First-principles data

DFT (r2SCAN) gives NbTaTiC<sub>3</sub> in P4mm, no. 99 (on the lattice of VTaNbC3) a basal-plane ρ<sub>e</sub>-ph at 300 K of 20.64 μΩ·cm, a phonon-limited resistivity along the c axis at 300 K of 18.39 μΩ·cm, an electron-phonon coupling constant λ of 0.696 and a mean free path l<sub>e</sub> of conduction electrons at 300 K of 4.872 nm.